Calculated properties

Task: estimate the PET-OMat-S (machine-learned potential) result for ScRuPtSn (space group I-4m2).
Answer: bulk modulus 159 GPa

Q: What does r2SCAN+D3(BJ)-ATM give for the Ga₃NPSb(100) surface (space group Imm2, orthorhombic) (3.7 Å film)?
A: The work function is 4.31 eV.